Calculated properties

alpha-Al2O3 (space group R-3c), La on Al's site next to interstitial Cu, charge +1, atom: Al with 6 O at 1.81 to 2.11 Å and 1 Cu at 2.17 Å, 2.2 Å from the defect by r2SCAN ΔSCF (remark: such values missed their lab check, which had only other elements) → Al 2p core-electron binding energy shift (ΔCEBE) relative to the pristine lattice 0.17 eV, initial-state component of the aluminum 2p XPS chemical shift, referenced to the defect-free host 0.42 eV, final-state contribution to the Al 2p core-level shift relative to the perfect crystal -0.25 eV
carbon (C) (space group Fd-3m, cubic), Va(C)-Si(C) complex, spin magnetic moments of 2 and 1 μB in charge states 0 and -1, respectively by r²SCAN (remark: such energies were too low in their lab check) → photon energy of vertical emission on electron capture at charge 0, if radiative 3.25 eV, Franck-Condon photoionization energy for electron release from charge -1 3.35 eV, vertical transition energy for radiative hole capture, initial charge state -1 1.01 eV, vertical absorption energy for exciting a valence band electron to the defect at charge 0 1.11 eV
pristine Ir(111), band of the rock of CH2 bonded to C and Zn (mixed with the rock of CH3 bonded to C; one mode per cell) at the reacting site before the step ZnEt* → Zn* + Et* (earlier: ZnEt2 dissociates at its bond to Et), 1.0 nm² per periodic cell by rev-vdW-DF2 (remark: not checked against measurements) → integrated IR absorption intensity per cell, polarised along the surface normal 0.2 km/mol
CoSi (space group P213), free-standing 0.62 nm thick (110) film, 12 atomic layers, both faces Si-terminated and cut 0.58 Å above the next Co/Si layer, with 3.7 H atoms/nm² adsorbed in an ordered layer on the top face, 300 K, current along [001] by RPBE on rescaled r2SCAN geometries (remark: not checked against measurements; functionals differ widely on its moments) → ballistic-limit G/W (chemical potential shift Δμ = -0.2 eV) 2.82 G₀/nm, ballistic-limit G/W (chemical potential shift Δμ = -0.1 eV) 2.08 G₀/nm, ballistic-limit G/W (chemical potential shift Δμ = +0.1 eV) 2.90 G₀/nm, ballistic-limit G/W (chemical potential shift Δμ = +0.2 eV) 2.83 G₀/nm
monoclinic hafnium dioxide, N(O) center, threefold O site, defect charge +4, 1 unpaired e⁻, N moved off the site, effectively an interstitial beside the vacated site by PBEsol → on-site force constant of N along the softest direction 7.0 eV/Å², middle eigenvalue of the on-site force-constant matrix of N 29.5 eV/Å², largest eigenvalue of the on-site force-constant matrix of N 36.2 eV/Å²
Ge(110) with a monolayer of H (one on each outermost Ge atom), etch step (*Ge)(*GeH)2Ge• + CHF3(g) → (*Ge)(*GeH)2GeF + CHF2(g) (the dangling bond taking F from CHF3), A_cell = 1.36 nm² by HSE06-D3(BJ)//r2SCAN+rVV10 (remark: its k-points omit Γ, so the gap may be too wide) → calculated electronic gap of the starting thin slab model, counting surface states 1.14 eV, E_HOMO − E_vac of the slab before reaction -5.04 eV, lowest unoccupied orbital energy of the initial slab on the absolute vacuum scale -3.90 eV, calculated E_gap (thin slab, incl. surface states, TS) 1.19 eV, calculated post-step slab gap (thin slab, incl. surface states, free of gaseous products) 2.48 eV, highest occupied orbital energy ε_HOMO of the slab relative to E_vac (post-step, any volatile product removed) -5.36 eV
bare rutile TiO2(110), ordered monolayer of the carboxylic acid C13H10O2 (R-COOH → RCOO* + H*, R = biphenyl-4-yl, H* on a surface anion), 2.61 molecules per square nanometre, with 1 in the computational cell by rev-vdW-DF2 (remark: not checked against measurements; sensitive to the slab's thickness) → energy of reaction per attached molecule starting from the unfunctionalised substrate and the gas (negative if downhill) -2.18 eV, ΔE_rxn per unit area (vs uncoated surface + gas, negative if exothermic) -5.7 eV/nm²
CH3OH* → CH3O* + H* on Mo(110) precovered with 4.5 N(CH3)2/nm², slab cell with a surface area of 1.12 nm² by harmonic transition-state theory on r2SCAN+rVV10//rev-vdW-DF2 (remark: the same calculation in rev-vdW-DF2 missed its lab check on clean surfaces' barriers; the layer rearranges into a higher form than its reference, and a lower one may exist; any barrier to entering the layer is left out) → log10 of the probability of reaction per impinging gas molecule at 300 °C, provided the layer does not block it -1.5
low-density a-InGaZnO4 model with ρ = 5.24 g·cm⁻³, O atom (neighbours Ga at 1.85 Å (which has 4 O), Zn at 1.96 Å (3 O), Ga at 1.97 Å (5 O); 3.08 Å from the defect) at an O vacancy holding one H (charge 0; as H on metal; the missing O was bonded to 2 In and 2 Zn; nearest metals In at 2.0 Å, Zn at 2.2 Å, Zn at 2.2 Å, In at 2.2 Å and Ga at 2.7 Å) by LAK on r2SCAN geometries (remark: a learned potential made the glass; it may ionize in a larger cell; this form is never the stable one in HSE06) → atomic s spin population ρ_s in the PAW sphere 0.008 electrons, p component of the local spin magnetization in the PAW sphere 0.061 electrons
amorphous In-Ga-Zn-O (In:Ga:Zn = 5:1:6), In atom (with a share of the trapped electrons; neighbours O at 2.16, 2.23 and 2.29 Å; nearest metal Zn at 2.89 Å; 2.73 Å from the defect) at interstitial H (charge -1; as a hydroxyl; nearest metals Zn at 2.5 Å, Zn at 2.6 Å, Ga at 2.7 Å, In at 2.7 Å and In at 2.8 Å) by r²SCAN (remark: not checked against measurements; a learned potential made the glass; it may ionize in a larger cell; metals trap two of the electrons, and in HSE06 such forms are almost never as stable as charge +1; includes a lasting rearrangement of the glass; without the cell's charged background, about 0.2 eV higher per unit of positive charge; with the core hole its sign may differ) → initial-state chemical shift of the In 1s binding energy from its mean in the defect-free film 0.38 eV, In 1s BE shift (initial state only, same atom, defective minus pristine) -0.22 eV
aluminum (Al) (space group Fm-3m, cubic), S randomly substituted for Al, c = 2.9/100 per lattice site by PBEsol (remark: many defects may have changed form on relaxing) → crystallographic density D_x 2.76 g/cm3, relative volume difference from the pristine crystal with the same number of sites (uncertain by 0.5 percentage points or more) 0.9 %
hydroxylated β-Ga2O3(010), with 5.8 terminal OH and 5.8 bridging OH per nm², Br atom (bonded to Ga of the surface; accepting 3 H bonds from O) of reacted HBr (split into Br (on Ga) and H (on O)), coverage 0.73 per nm² by r2SCAN ΔSCF on r2SCAN+rVV10 geometries (remark: its lab check passed, but had no case like this; other products may be lower) → Br 3d5/2 binding energy (referenced to the vacuum level of the adsorbate-free surface, calibrated to one measured line) 73.68 eV